First-principles data

According to DFT-HSE06, a P dopant on a Si site (PSi) in O$_4$SiZr (space group I4$_1$/amd, tetragonal) (charge -2, spin 1/2, about C1 symmetry, nucleus: P with 3 O at 1.65 to 1.83 Å and 1 Si at 2.45 Å, part of the defect and with the most spin) (remark: this charge is never the stable one; the isotropic part lacks core polarization) has a ³¹P isotropic hyperfine interaction a$_{iso}$ of 1804 MHz and a b(³¹P) (A∥ = a + 2b) of 184 MHz.
At the HSE06 on r2SCAN+rVV10 geometries level, perovskite BaZrO$_3$:Na,F (1 Na_Ba + 1 F_O per 8 f.u.) (lowest-energy arrangement found, fully relaxed cell, Amm2) (remark: not checked against measurements) shows a calculated band gap of 4.81 eV.
According to RPBE//rev-vdW-DF2, the reaction AlH3(N(CH3)3)* → AlH3* + N(CH3)3* on Al-terminated Al3Ti(110) precovered with 6.4 I per nm² (in-plane cell area 1.4 nm²) (remark: the layer has a lower arrangement that the search missed; any barrier to entering the layer is left out; only an estimate, as no saddle converged) has a TS energy vs. gas-phase reactant of 0.70 eV.
According to r2SCAN on HSE06 geometries, the vacancy–Si complex (VB–SiB) in BN (space group F$\bar{4}$3m, cubic) (charge -1, spin 1/2, about Cs symmetry, nucleus: N with 4 B at 1.56 to 1.58 Å, 2.43 Å from the atom with the most spin, mean of 2 alike) has a ¹⁴N quadrupole coupling constant e²qQ/h of 0.13 MHz and a net spin within the atom's Voronoi cell of 0.044 electrons.
According to DFT-r2SCAN, Sc-doped antipolar orthorhombic Pbca Hf$_{0.5}$Zr$_{0.5}$O$_2$ with 12.5% Sc on the cation sites and 3.12% charge-compensating O vacancies on the O sites (Hf$_{14}$Zr$_{14}$Sc$_4$O$_{62}$ SQS supercell, one configuration, matched to the polar phase's (111) plane at -2% biaxial strain, own lowest-energy orientation) (remark: not checked against measurements) has a shortest lattice parameter of the pseudocubic cell of 4.994 Å, a middle pseudocubic lattice parameter of 5.069 Å and a largest of the three pseudocubic cell lengths of 5.189 Å.
According to LAK on r2SCAN geometries, an O atom (bonded to 3 Ga; 3.01 Å from the defect) at interstitial H (charge -1; as a hydroxyl; nearest metals Ga at 2.6 Å, In at 2.7 Å, Ga at 2.8 Å, Ga at 2.9 Å and Ga at 3.2 Å) in amorphous In-Ga oxide (In:Ga = 1:5) (remark: such values missed their lab check; a learned potential made the glass; metals trap two of the electrons, and in HSE06 such forms are almost never as stable as charge +1; includes a lasting rearrangement of the glass) has a ¹⁷O quadrupole coupling constant (C_Q) of 5.36 MHz.
According to G0W0@ωB97X-D3(BJ)//ωB97X-D3(BJ), gaseous thiophene (remark: not checked against measurements) has a binding energy of the occupied level numbered 10 from the HOMO, degenerate sets counted once of 23.0 eV, a binding energy of the occupied level numbered 11 from the HOMO, degenerate sets counted once of 23.1 eV and a binding energy of the occupied level numbered 12 from the HOMO, degenerate sets counted once of 27.0 eV.
According to LAK on r2SCAN geometries, an In atom (bonded to 5 O; to 6 O without the defect; 2.44 Å from the defect) at an O vacancy (charge 0; the missing O was bonded to 1 In, 1 Ga and 2 Zn; nearest metals Ga at 1.3 Å, Zn at 1.8 Å, Zn at 1.9 Å, In at 2.4 Å and In at 3.3 Å) in amorphous oxide with a metal composition of In:Ga:Zn = 2:3:1 (remark: such values missed their lab check, which had only other elements; a learned potential made the glass; the sign means little, as η is near 1) has a QCC C_Q for In-115 of -344 MHz.